RPBE//r²SCAN+rVV10 run on initially bare Si0.5Ge0.5(100), with buckled dimers (p(2×2)), after adsorbing 3.3 F per nm², removal of one surface atom as SiF(g), 1.23 nm² cell (remark: not checked against measurements; an upper bound; one random arrangement of the alloy) finished: lowest removal energy found among the sites, with any ligands supplied by the surface = 3.74 eV
rev-vdW-DF2//r²SCAN+rVV10 run on F adsorbed on clean Al(100), coverage 12.6 nm⁻², removal of one surface atom as AlF3(g), 1.27 nm^2 surface supercell (remark: not checked against measurements; a rebuilt layer, which a real surface needn't reach; an upper bound) finished: lowest removal energy found among the sites, with any ligands supplied by the surface = 3.48 eV